With PET-OMat-S (machine-learned potential), we obtain for wurtzite GaN in P63mc, no. 186 (under 10 GPa) a polycrystalline shear modulus in the Voigt-Reuss-Hill approximation of 117.0 GPa, a Young's modulus (Voigt–Reuss–Hill average) of 296.2 GPa and an enthalpy difference with respect to the P63/mmc structure of -223.5 meV/atom. Measurements on GaN (P63mc) at ambient pressure find a Young's modulus of 308 GPa (single crystal). Measurements on GaN (hexagonal, P63mc) at ambient pressure find a shear modulus of 121 GPa (Voigt average of measured single-crystal stiffnesses).
With PBEsol, we obtain for CaF2 in Fm-3m, no. 225 (biaxially strained by +2.4% in the (001) plane) a strain energy per atom of 8.363 meV/atom and a mean in-plane stress (negative in compression) of 4.166 GPa.
Calculations on WZrO5 in Amm2, no. 38 with PBE yield a formation enthalpy of -2.62 eV/atom.
With LDA, we obtain for α-PbO in P4/nmm (+2.25% biaxial strain in the (001) plane) (remark: without LO-TO splitting) a highest Γ-point phonon frequency of 384 cm⁻¹.
With PW91, we obtain for ordered Ga0.75Al0.25P in Amm2, no. 38 (+2% (001) biaxial strain, out-of-plane dimension fixed) an electron band mass of 0.10 m_e.
With r2SCAN, we obtain for SnSi5Ge6 in P3m1, no. 156 (biaxially strained by -1.5% in the (0001) plane) a strain energy per atom of 5.640 meV/atom and a mean in-plane stress (negative in compression) of -2.876 GPa.
With PBEsol, we obtain for BiY3O4Se2 in Amm2, no. 38 (biaxially strained by +1% in the (010) plane) (remark: doubtful: the k-points may have missed a band edge, or a crossing of bands) a hole conductivity effective mass (directional harmonic mean) of 0.690 m_e.
With MACE-MPA-0 (machine-learned potential), we obtain for NbW2TiO8 in Pmmm, no. 47 (remark: doubtful: it relaxed to a cell whose proportions differ from the given one's by over 8%) a frequency of the lowest Γ-point optical mode (negative values denote imaginary frequencies) of -154.4 cm⁻¹.